{"compound": "the reaction Ru(C6H6)(chd)* → Ru(cyclo[CCHCHCHCHCH])(chd)* + H* on Ru(10-15) precovered with 11.8 H per nm²", "system": "1.69 nm² cell, chd: 1,3-cyclohexadiene", "method": "rev-vdW-DF2", "remark": "this method missed its lab check on clean surfaces' barriers", "apparent activation energy relative to the gas-phase reactant [eV]": -1.89, "coverage-induced shift of the transition-state energy from its clean-surface value, both relative to the gas phase [eV]": 1.95}